{"compound": "orthorhombic ScAl₃Si₂O₁₀", "space_group": "Pnn2", "method": "DFT (r2SCAN)", "density [g/cm^3]": 3.124, "average nearest-neighbor distance [Å]": 1.714, "lattice constant a [Å]": 7.893, "unit-cell edge length b [Å]": 8.008, "cell length c [Å]": 5.753, "mean distance between the scandium site and the 6 closest atoms [Å]": 2.069}
{"compound": "Nb2BP", "space_group": "P63/mmc", "method": "PET-OMAD-S (machine-learned potential)", "remark": "without LO-TO splitting", "highest optical phonon frequency at Γ [cm⁻¹]": 607}